crystal; symmetry; functional; remark; volume [Å³/atom]
Ba3CaSn2O9; #164; MACE-MPA-0 (machine-learned potential); -; 15.8
GaSe2; #1; PBEsol; doubtful: this method may have relaxed the cell to another structure than the given one; 23.9
BaAgIn6; P4/mmm; PBEsol; -; 26.9
Mg2HgMnTe4; #156; WC; not the ground state; 32.9